B2GP-PLYP-D3(BJ)//ωB97X-D3(BJ) run on gas-phase dissociative electron attachment e⁻ + AsCl2(NHMe) → AsCl2⁻ + NHMe (remark: not checked against measurements; a ground state's spin is unsure) finished: thermochemical onset at 0 K = 1.08 eV
DD-RSH-CAM run on monoclinic Al7BN8 in Cm, monoclinic, antimony substituting for aluminum (Sb_Al), an ordered alloy, on the 4b site with 4 N neighbours at a mean 1.90 Å (remark: a charge may not be stable) finished: zero-phonon transition energy for hole capture by the q = +1 defect = 3.38 eV, reorganization energy for hole capture by the q = +1 defect = 1.42 eV, mean phonon energy ħω for hole capture at q = +1 = 71 meV, HR factor S, lower limit (h⁺ capture, charge state +1) = 20.0, classical activation energy for non-radiative capture of a hole by the defect with charge +1 = 0.68 eV, emission peak energy for radiative hole capture in charge state +1 = 1.96 eV
r²SCAN ΔSCF on r²SCAN+rVV10 geometries run on fluorinated wurtzite ZnO(10-10), with 11.9 F per nm², surface O atom (bonded to 4 Zn; 2.6 Å below the surface's top heavy atom; one of 4 alike) (remark: its lab check passed, but had no case like this; the surface is metastable, as it has a lower form) finished: O 1s CEBE (vs. vacuum, calibrated to one measured line) = 536.99 eV, ΔEB(O 1s) relative to the substrate line = -0.18 eV, O 1s CLS in the initial-state approximation, relative to the substrate peak = -0.32 eV, final-state contribution to the O 1s core-level shift relative to the substrate peak = 0.14 eV
HSE06 (partly with r²SCAN force constants) + T-matrix and Boltzmann transport run on zinc blende Ge0.5Si0.5, magnesium substituting for silicon (Mg_Si), ordered model, charge -2, no free-carrier scattering, 1e20 defects/cm³ (remark: the same calculation in r2SCAN missed its lab check on dopants that give free carriers; the change in the bonds probably reaches beyond the atoms calculated; the real, disordered material conducts heat much less well) finished: LTC at room temperature with a 20 nm boundary MFP = 7.56 W m⁻¹ K⁻¹, LTC at room temperature with a 100 nm boundary MFP = 15.2 W m⁻¹ K⁻¹, LTC at room temperature with a 1000 nm boundary MFP = 28.0 W m⁻¹ K⁻¹
DFT (r2SCAN) run on amorphous InGaZnO4 (cooled at 270 K/ps), Zn atom (bonded to 3 O; to 4 O without the defect; 2.68 Å from the defect) at an O vacancy (charge +2; the missing O was bonded to 1 In and 2 Zn; nearest metals Zn at 2.6 Å, Zn at 2.7 Å, In at 3.1 Å, Zn at 3.5 Å and Ga at 3.6 Å) (remark: not checked against measurements; a learned potential made the glass; includes a lasting rearrangement of the glass; without the cell's charged background, about 0.2 eV higher per unit of positive charge; with the core hole its sign may differ) finished: initial-state chemical shift of the Zn 1s binding energy from its mean in the defect-free film = 0.84 eV, Zn 1s binding energy shift in the initial-state approximation, relative to the same atom without the defect = 0.76 eV
rev-vdW-DF2 run on atomic O adsorbed on Ir(111) precovered with 9.7 O per nm², 1.03 nm² cell (remark: this method missed its lab check on clean surfaces; the search may have missed a lower arrangement of the layer) finished: formation energy ΔEf with respect to gaseous H2O and H2 = 1.60 eV, change in adsorption energy relative to the clean surface (positive = weaker binding) = 1.16 eV
r²SCAN + T-matrix and Boltzmann transport run on cubic gallium arsenide, yttrium substituting for gallium (Y_Ga), neutral, 1e20 defects/cm³ (remark: this method missed its lab check) finished: kL (T = 200 K) = 29.3 W m⁻¹ K⁻¹, kL (T = 400 K) = 17.0 W m⁻¹ K⁻¹, kL (T = 600 K) = 12.0 W m⁻¹ K⁻¹
scalar-relativistic Hartree-Fock run on an isolated pair of neutral Ar and Au atoms, lowest electronic state found, head-on collision, by centre-of-mass energy (remark: not checked against measurements) finished: distance of closest approach at 1 eV = 2.405 Å, distance of closest approach at 3 eV = 2.021 Å, distance of closest approach at 10 eV = 1.682 Å, distance of closest approach at 30 eV = 1.401 Å, distance of closest approach at 100 eV = 1.102 Å, distance of closest approach at 300 eV = 0.857 Å